SrS2 (strontium disulfide) [C2/c, No. 15], (010) face, slab thickness = 4.5 Å by DFT-PBEsol -> surface energy γ 0.66 J m-2
Rh3W(10-11) surface [P6_3/mmc, No. 194], slab thickness = 6.4 Å by DFT-PBEsol -> calculated bandgap energy 0.00 eV